Simulation summary

## cubic boron nitride (F-43m), carbon–carbon complex (CN–CN), charge +1, spin 1/2, about C2v symmetry, nucleus: B with 4 N at 1.54 to 1.56 Å, 3.83 Å from the atom with the most spin, mean of 2 alike
HSE06 hybrid DFT results
quadrupole coupling eQVzz/h of ¹¹B: 0.10 MHz
net spin on the atom (in its Voronoi cell): 0.012 electrons
net s spin on the atom (in its PAW sphere): 0.001 electrons
net p spin on the atom (in its PAW sphere): 0.010 electrons